With r²SCAN, we obtain for W solute atom at the [001] symmetric tilt Σ5 (210) grain boundary in face-centred cubic Rh (one solute per 0.81 nm² of boundary area) (remark: this method missed its lab check) a segregation energy from a substitutional site in bulk Rh (negative if bound) (most stable site) of -0.07 eV.